First-principles data

SiTe in C2, No. 5 by r2SCAN+rVV10 -> computed bandgap energy 0.4 eV [observed: SiTe (amorphous): optical gap 1.24 eV (mobility edge to mobility edge transition, pump-probe reflectivity)]
intermetallic Fe₃Ni (0001) surface in R3̄m, No. 166, film 6.5 angstroms in thickness by hybrid DFT (HSE06) -> computed bandgap energy 0.0 eV
FeAlGe in P4/nmm, (001) surface, 10.9 Å film by AM05 -> computed bandgap energy 0.0 eV
potassium silver fluoride (KAgF₃) in Pnma, No. 62, (100) surface, film 12.3 angstroms in thickness by hybrid DFT (HSE06) -> computed bandgap energy 0.0 eV
indium gallium antimonide (InGaSb₂) in Pmc2₁, No. 26, (110) surface, film 7.7 angstroms in thickness by hybrid DFT (HSE06) -> computed bandgap energy 1.2 eV [observed: bulk Ga0.5In0.5Sb (alloy, F-43m): band gap 0.34 eV]
yttrium manganese palladium silicide (YMnPdSi₂), slab model of the (100) surface, thickness ≈ 8 Å, Re substituted for the outermost Mn by SOGGA -> computed bandgap energy 0.0 eV
yttrium scandium antimonide (YScSb₂) in P3̄m1, No. 164, (101̄0) surface, film 14.5 angstroms in thickness by r2SCAN+SOC -> computed bandgap energy 0.0 eV
chromium platinum boride (Cr₂Pt₆B), slab model of the (111) surface, thickness ≈ 14 Å, indices referred to the ordered cell, V substituted for the outermost Cr by HSE12 -> computed bandgap energy 0.0 eV